DFT results

baddeleyite (zirconium dioxide), N(O) center, charge +2, spin 1/2, on the O site with 3 Zr at a mean 2.09 Å, about C1 symmetry, nucleus: N with 1 O at 1.38 Å and 2 Zr at 2.15 to 2.26 Å, part of the defect and with the most spin
functional: DD-PBE0 on HSE06 geometries
a_iso(¹⁴N): 30.2 MHz
axial part b of the ¹⁴N hyperfine interaction (A∥ = a_iso + 2b): 39.3 MHz
¹⁴N nuclear quadrupole coupling constant: -6.80 MHz
∫(ρ↑ − ρ↓) dV over the atom's Voronoi cell: 0.765 electrons

Si(100)-(2×1), with one OH and one H on each dimer, and every OH on the same side of the row, C atom (in C4F5; bonded to 2 C and F) of reacted hexafluorobutadiene (split into C4F5 (on Si) and F (on Si)), coverage 0.85 per nm²
functional: r2SCAN ΔSCF on r2SCAN+rVV10 geometries
remark: its lab check passed, but had no case like this; other products may be lower
C 1s core ionization energy (relative to the vacuum level of the surface with no adsorbate, calibrated using one experimental peak): 292.15 eV

gaseous WO2Cl, name: chlorodioxotungsten
functional: binary-encounter-Bethe (BEB) theory on Hartree-Fock orbitals with an ωB97M-V threshold
remark: not checked against measurements; Hartree-Fock's electronic state may differ from DFT's
peak electron-impact total ionization cross section (TICS): 9.06 Å²
energy of the electron-impact ionisation cross-section maximum: 87 eV

Ba3Ir4Ge16 (space group No. 139), structure optimized with r2SCAN
functional: r2SCAN
resistivity–mean free path product for transport along a, constant-λ approximation: 21.9 ×10⁻¹⁶ Ω m²
c-axis ρ₀λ figure of merit in the constant-mean-free-path approximation: 31.3 ×10⁻¹⁶ Ω m²
ρ×λ figure of merit (constant mean free path, from the isotropic average of the conductivity tensor): 24.4 ×10⁻¹⁶ Ω m²

α-beryllia, Zn(Be) center, neutral charge state
functional: HSE06 (partly with r2SCAN force constants) + T-matrix
remark: not checked against measurements
ν_res for phonon scattering: 4.7 THz

the gas-phase reaction VEt4 + H2O → VEt3(OH) + C2H6
functional: r2SCAN-D4//PBE0-D3(BJ)
remark: not checked against measurements; the barrier from the reactants' complex may be much higher
enthalpy of activation at 298 K (one step, relative to separated reactants): 17.5 kJ mol⁻¹

B-Ta2O5 (space group C2/c), interstitial Fe
functional: r2SCAN with HSE06 band edges
remark: a lower state may be missing
zero-phonon line (ZPL) for hole capture at q = +2: 2.65 eV
relaxation energy for hole capture in charge state +2: 1.00 eV
mean phonon energy ħω for hole capture at q = +2: 60 meV
lower bound on the HR factor for hole capture at charge +2: 16.6
classical barrier for nonradiative hole capture in charge state +2: 0.69 eV
FWHM at 300 K of the luminescence from hole capture by a centre of charge +2: 0.63 eV

GaP (gallium(III) phosphide), C(Ga) center
functional: r2SCAN with HSE06 band edges
remark: this method missed its lab check
highest stable charge state: 1 e